First-principles data

We ran HSE06@PBE on Ga4AlP5 (space group Imm2) and found that its calculated direct band gap is 2.426 eV.